Calculated properties

Formula, Space group, System, Method, Result
PdNi4(100) slab, C2/m, 3.6 Å film, DFT-PBEsol, surface formation energy 2.3 J/m²
TaRu, Cmmm, "(100) surface, 12.2 Å film", DFT-HSE06, vacuum work function 3.8 eV